DFT results

AgAl6CuNb4 (C2/m) by r²SCAN → density 6.100 g cm⁻³, avg. NN distance rNN 2.754 angstrom, lattice parameter a 7.878 angstrom, unit-cell edge length b 7.785 angstrom, c-axis lattice parameter 6.558 angstrom, lattice angle β of the conventional cell 107.4 degrees
Cu2HfSe3 (P2_1/m), on the lattice of Cu2HfS3 by GGA-PBEsol → avg. NN distance rNN 2.374 angstrom, mean radius of the first coordination shell around the selenium site 2.428 angstrom